Within r²SCAN, orthorhombic In₃Al₂Sb₂As₃ (Imm2) ((010) biaxial strain, ε_∥ = +3%, ε_⊥ = 0) is found to have a total energy per atom referenced to zero strain of 20.41 meV/atom and a mean in-plane normal stress in the tension-positive convention of 3.588 GPa. Within PET-OMAD-S+D3(BJ) (machine-learned potential), P2-type NaCoO₂ (shear strain of +3% between the [11̄00] and [0001] directions) is found to have a total energy per atom referenced to zero strain of 1.726 meV/atom and a shear component of the stress tensor of 2.030 GPa. Within optPBE-vdW, tetragonal BeHg₄Te₅ (I4̄) (biaxial ε_∥ = +0.8%, (001) plane) is found to have a total energy per atom referenced to zero strain of 0.481 meV/atom and a mean in-plane normal stress in the tension-positive convention of 0.282 GPa. Within PET-OMat-S (machine-learned potential), CrB-type MnB (biaxial ε_∥ = +3%, (001) plane) is found to have a total energy per atom referenced to zero strain of 19.86 meV/atom and a mean in-plane normal stress in the tension-positive convention of 12.34 GPa.